First-principles data

Sr₃Ag₂Al₉ [Immm] by DFT-r2SCAN => formation energy -0.24 eV/atom
K₆Ti₂O₇ [P2₁/c] by DFT-r2SCAN => bulk over shear modulus 2.04, longitudinal sound speed 4.88 km/s, transverse sound speed 2.66 km/s, mean sound speed 2.97 km/s, Debye temperature 330 K, minimum lattice thermal conductivity 0.79 W/(m K)
C₃₀H₂₂F₁₀N₂O₄ [P1̄] by DFT-HSE06 => calculated least direct gap 3.55 eV, calculated band gap with spin-orbit coupling 3.56 eV
C12H32Cl2CuN4O8 [P-1] by DFT-HSE06 => calculated band gap 3.45 eV